First-principles data

In2BaO4 (Pnma), T = 600 K by r²SCAN => median speed (heat carriers along the best direction) 2.0 km/s, median lifetime (heat carriers along the best direction) 3.0 ps
Sc2Ba3H2O5 (I4/mmm), T = 600 K by r²SCAN => lattice thermal conductivity within one 100 nm grain (a) 2.9 W/(m K), lattice thermal conductivity within one 100 nm grain (b) 2.9 W/(m K), lattice thermal conductivity within one 100 nm grain (c) 0.98 W/(m K)
Co4YBaO7 (Cmc2_1) by r2SCAN+U (remark: has imaginary modes; without LO-TO splitting) => top optical phonon 649 cm-1
Ba2MnP2O8 (P2_1/c) by r2SCAN+U => rms displacement along one axis at 0 K (Ba) 0.040 Å, rms displacement along one axis at 0 K (Mn) 0.046 Å, rms displacement along one axis at 0 K (P) 0.043 Å, rms displacement along one axis at 0 K (O) 0.065 Å
HgC10N2H8Br2 (Cmmm) by r2SCAN+rVV10 => calculated least direct gap 2.24 eV, calculated band gap with spin-orbit coupling 1.79 eV
InAsS4 (I-4) by r2SCAN+rVV10 => rms displacement along one axis at 0 K (In) 0.044 Å, rms displacement along one axis at 0 K (As) 0.043 Å, rms displacement along one axis at 0 K (S) 0.059 Å
La(SeO4)F (C2/m) by r²SCAN => energy of formation -2.25 eV/atom
γ-In2Se3 (P6_1) by r2SCAN + SOC => undoped Seebeck coefficient with scattering by density of states (900 K) -802 μV/K
Al2SrSi2 (P-3m1), electrons as charge carriers by HSE06 + SOC => highest power factor over relaxation time (300 K) 12 ×10¹⁰ W/(m K² s), highest power factor over relaxation time (600 K) 36 ×10¹⁰ W/(m K² s), highest power factor over relaxation time (900 K) 64 ×10¹⁰ W/(m K² s)
α-GeSe by r2SCAN+rVV10 and r2SCAN => strongest infrared line 164 cm-1, strongest infrared line's intensity 226 km/mol, total infrared intensity 550 km/mol, highest polar longitudinal frequency 231 cm-1
CrFeY2O6 (P2_1/c) by r2SCAN+U => vibrational free energy (50 K) 65 meV/atom, vibrational free energy (100 K) 64 meV/atom, vibrational free energy (200 K) 57 meV/atom, vibrational free energy (298 K) 41 meV/atom, vibrational free energy (600 K) -41 meV/atom, vibrational free energy (1000 K) -206 meV/atom
Bi3AsTe3 (P2_1/m) by HSE06 + SOC => undoped Seebeck coefficient (best conducting, 300 K) -58 μV/K, undoped Seebeck coefficient (best conducting, 600 K) -83 μV/K, undoped Seebeck coefficient (best conducting, 900 K) -95 μV/K, undoped Seebeck coefficient (second, 300 K) -46 μV/K, undoped Seebeck coefficient (second, 600 K) -120 μV/K, undoped Seebeck coefficient (second, 900 K) -138 μV/K
Pd4TiHf2Sb4 (I-42m) by r²SCAN => highest polar longitudinal frequency 239 cm-1
HgCdSe2 (Cm) by HSE06 + SOC => undoped Seebeck coefficient (300 K) -745 μV/K, undoped Seebeck coefficient (600 K) -362 μV/K, undoped Seebeck coefficient (900 K) -236 μV/K
CaGeF6 (Fm-3m), holes by r2SCAN + SOC (remark: The holes are so heavy that they may hop rather than move in bands, which the calculation assumes) => Seebeck coefficient at 900 K (doping 1e+18 per cm³) 911 μV/K, Seebeck coefficient at 900 K (doping 1e+19 per cm³) 713 μV/K, Seebeck coefficient at 900 K (doping 1e+20 per cm³) 514 μV/K, Seebeck coefficient at 900 K (doping 1e+21 per cm³) 316 μV/K
GeSi3O8 (P3221) by r²SCAN => band gap's slope at 300 K -1.08 meV/K, band gap's zero point shift -760 meV, band gap's shift at 300 K -953 meV, band gap's change from 0 to 300 K -193 meV, mean electronic permittivity 2.50